First-principles data

solid Ni(C4H7N2O2)2 (C4H7N2O2 has SMILES CC(=N[O-])C(C)=NO), molecular crystal, space group C2/c
functional: rev-vdW-DF2
remark: the crystal has an imaginary mode
average nickel–nitrogen bond length: 1.870 Å
closest intermolecular O···H contact: 2.20 Å
minimum intermolecular H–H distance: 2.19 Å
minimum intermolecular N–N distance: 3.13 Å
minimum intermolecular Ni–Ni distance: 3.14 Å

a-InGaZnO (In:Ga:Zn = 4:2:3) with one O atom replaced by N, O position, pre-defect bond distances (Å): 1.88 (Ga), 2.05 (Zn), 2.06 (Zn), 2.41 (In)
functional: r2SCAN meta-GGA
remark: a learned potential made the glass; not checked against measurements, and a related check on crystals missed; the RPA puts such levels lower in energy; one site in one model
charge-state transition level (1-/1+) under the CBM: 0.99 eV

an isolated pair of neutral As and Te atoms, lowest electronic state found, spin-unrestricted
functional: scalar-relativistic r2SCAN
net number of unpaired spins at a separation of 0.8 Å: 1
net number of unpaired spins at a separation of 0.9 Å: 1
net number of unpaired spins at a separation of 1 Å: 1
net number of unpaired spins at a separation of 1.1 Å: 1
net number of unpaired spins at a separation of 1.2 Å: 1
net number of unpaired spins at a separation of 1.3 Å: 1

gaseous Ta(NMe2)3
functional: ωB97M-V//PBE0-D3(BJ)
ΔE_ST (E_T − E_S): 31.8 kJ/mol

Ir(111) clean surface, reaction Ni(CO)4 → Ni(CO)3* + CO* (dissociative adsorption), 1.02 nm² slab cell
functional: transition-state theory on rev-vdW-DF2//r2SCAN+rVV10
remark: r2SCAN+rVV10 missed its lab check on barriers
common logarithm of the rate constant in s⁻¹ for the adsorbed reactant to cross the barrier at 100 °C: 11.3
common logarithm of the rate constant in s⁻¹ for the adsorbed reactant to cross the barrier at 200 °C: 11.4
common logarithm of the rate constant in s⁻¹ for the adsorbed reactant to cross the barrier at 300 °C: 11.5
common logarithm of the rate constant in s⁻¹ for the adsorbed reactant to cross the barrier at 400 °C: 11.5

electron-impact cracking of RhOI2 gas to RhOI⁺ + I + 2e⁻
functional: B2GP-PLYP-D3(BJ)//ωB97X-D3(BJ)
remark: not checked against measurements; includes a large, rough spin-orbit shift; a ground state's spin is unsure
thermodynamic threshold (T = 0 K): 11.45 eV

4H-SiC, La replacing C (La(C)), 4H stacking, hexagonal C position, Q = -1, La relaxed off-centre, free-carrier scattering not included, N_def = 1·10²⁰ cm⁻³, orientation-averaged
functional: PBEsol (partly with r2SCAN force constants) + T-matrix and Boltzmann transport
remark: the same calculation in r2SCAN missed its lab check on dopants that give free carriers; from a small supercell, whose images affect the defect strongly
lattice thermal conductivity κ_L at 300 K in the mass-only approximation for defect scattering: 140 W/(m K)

wurtzite AlN, H–N complex (H(i)–N(i)), ground-state structure at each charge state q
functional: r2SCAN meta-GGA
remark: not checked against measurements
charge-state transition level (0/1+) referenced to the VBM: 1.36 eV
linear pressure coefficient of ε(+1/0) − E_VBM: -7 meV/GPa
d(E_C − E_T)/dp, +1/0 level: 50 meV/GPa

cyclo[CH(SiCl2)CHCHCHCH]* -> cyclo[CH(SiCl)CHCHCHCH]* + Cl* on Si-terminated NbSi2(10-12)
functional: rev-vdW-DF2
TS Si···Cl distance (bond cleavage): 2.71 Å
abs(ν_imag) at the TS, rigid slab: 129 cm⁻¹
net Bader charge of the adsorbate at the transition state: -1.82 e
zero-point energy correction to the forward activation energy: -0.02 eV

Cu3Pt in Pm-3m, #221, SISF on (111), R = 1/3[-1-12]
functional: r2SCAN meta-GGA
remark: this method missed its lab check
fault energy per unit area: 33.1 mJ/m²

gas-phase reaction Ti(C5Me5)Br3 → Ti(C5Me5)Br2 + Br
functional: r2SCAN-D4//PBE0-D3(BJ)
remark: the functionals disagree widely
bond dissociation enthalpy (BDE) at 298 K: 323.9 kJ/mol

reaction OsO2Cl(g) + e⁻ → OsO2(g) + Cl⁻(g)
functional: PBE0-D3(BJ)//ωB97X-D3(BJ)
remark: not checked against measurements
thermodynamic threshold (T = 0 K): 0.62 eV

gaseous Hf(SiH3)(OMe)3, name: trimethoxo(silyl)hafnium
functional: ωB97M-V//ωB97X-D3(BJ)
remark: the ion is at best metastable
Hf 5d character of the added electron's orbital in the geometry-optimised anion: 54 %
Hf 6s character of the added electron's orbital in the geometry-optimised anion: 21 %
H 1s character of the added electron's orbital in the geometry-optimised anion: 5 %
share of the attached electron's orbital in the relaxed anion not accounted for by the isolated atoms' occupied shells: 11 %
RMS orbital radius of the additional electron in the relaxed negative ion: 2.1 Å

Si(100)-(2×1):H,OH (one of each per dimer, OH at the same end of every dimer in a row), band of the bend of OH bonded to Si (one mode per cell) at the reacting site after the step O-H* + HfCl4 → O-HfCl3* + HCl, lateral cell size 1.2 nm²
functional: rev-vdW-DF2
remark: not checked against measurements; the product may have lower forms
IR band intensity per simulation cell (electric field along the surface normal): 15 km/mol

Si-doped m-ZrO2 (P21/c), 3.12 cat% Si, cell and ions relaxed to zero stress, single Zr31SiO64 SQS cell
functional: r2SCAN+rVV10
remark: not checked against measurements
energy difference from the polar Pca2_1 phase, E − E(Pca2_1): -31.4 meV per formula unit

amorphous 10:1:1 indium-gallium-zinc oxide, O atom (bonded to 3 In; 3.02 Å from the defect) at an O vacancy holding one H (charge +1; as H on metal; the missing O was bonded to 2 In and 1 Ga; nearest metals Ga at 2.0 Å, In at 2.4 Å, In at 2.7 Å, In at 3.1 Å and In at 3.3 Å)
functional: HSE06 on r2SCAN geometries
remark: such values missed their lab check; a learned potential made the glass
¹⁷O quadrupolar coupling constant C_Q: 6.81 MHz